Computed values

rev-vdW-DF2 predicts that *CH2 + *O → *CH + *OH on Ru(0001) (remark: this method missed its lab check) has a barrier height from the separately adsorbed reactants of 1.29 eV. optB88-vdW//rev-vdW-DF2 gives the reaction of adsorbed MoF6 with adsorbed AlH3 to form adsorbed MoF5 and AlH3F on Mo(110) (remark: the same calculation in rev-vdW-DF2 missed its lab check; an adsorbed state has a lower form, perhaps behind a barrier; only an estimate, as no saddle converged; a reactant or product has no intact minimum; further bonds break past the saddle) a barrier height from the separately adsorbed reactants of 1.43 eV. r2SCAN+rVV10//rev-vdW-DF2 gives the AlH(CH3)2Br + TiBr3 → Al(CH3)2Br + TiHBr3 reaction with all species adsorbed on Al-terminated Al3Ti(110) (remark: the same calculation in rev-vdW-DF2 missed its lab check; may include the slab's own magnetism; the program warned about an electronic state; the path may rise further; only an estimate, as no saddle converged; further bonds break past the saddle) a barrier height from the separately adsorbed reactants of 0.72 eV. rev-vdW-DF2 gives *CH2CH(CH2)O + *O → *CH2CH(CH)O + *OH on Rh(211) (remark: this method missed its lab check) a barrier height from the separately adsorbed reactants of 1.18 eV. RPBE//rev-vdW-DF2 gives the reaction AlH(CH3)2Br* + TiBr3* → Al(CH3)2Br* + TiHBr3* on Al-terminated γ-TiAl(110) (remark: a bond is so stretched that an adsorbate may be little more than its pieces; may include the slab's own magnetism; close to its periodic image, so may depend on the cell's size; the barrier may be far too high, as the path may not begin at the reactant's lowest pose; only an estimate, as no saddle converged) a barrier height from the separately adsorbed reactants of 0.78 eV. optB88-vdW//rev-vdW-DF2 predicts that the reaction H2* + F* → HF* + H* on Si-terminated C54-TiSi2(111) (remark: the same calculation in rev-vdW-DF2 missed its lab check; DFT didn't follow the whole path) has a barrier height from the separately adsorbed reactants of 1.24 eV. RPBE//rev-vdW-DF2 predicts that *Ir(CH2CHCH2)(CO)3 + *O → *Ir(CH2CCH2)(CO)3 + *OH on Ir(211) (remark: the barrier may be far too high, as the path may not begin at the reactant's lowest pose; probably too high; only an estimate, as no saddle converged) has a barrier height from the separately adsorbed reactants of 1.08 eV. optB88-vdW//rev-vdW-DF2 predicts that the reaction MoI* + H* → Mo* + HI* on Mo/N-terminated β-Mo2N(001) (remark: the same calculation in rev-vdW-DF2 missed its lab check; only an estimate, as no saddle converged) has a barrier height from the separately adsorbed reactants of 2.27 eV. rev-vdW-DF2 predicts that the reaction H2* + O* → OH* + H* on W(110) (remark: this method missed its lab check) has a barrier height from the separately adsorbed reactants of 1.04 eV. optB88-vdW//rev-vdW-DF2 predicts that the reaction Co(Me-amd)* + H* → Co* + HMe-amd* on Al/Co-terminated CoAl(110) (HMe-amd: N,N'-dimethylacetamidine, Me-amd: N,N'-dimethylacetamidinate) (remark: the same calculation in rev-vdW-DF2 missed its lab check; the program warned about an electronic state) has a barrier height from the separately adsorbed reactants of 1.41 eV. rev-vdW-DF2 gives the reaction CuCl* + H* → Cu* + HCl* on Al-terminated θ-CuAl2(001) (remark: this method missed its lab check; a lower minimum lies just before the saddle) a barrier height from the separately adsorbed reactants of 1.60 eV. RPBE//rev-vdW-DF2 predicts that the Cu(111) surface reaction H* + AlCl* → HCl* + Al* (remark: only an estimate, as no saddle converged; the top lies below the separated reactants or products) has a barrier height from the separately adsorbed reactants of 2.02 eV.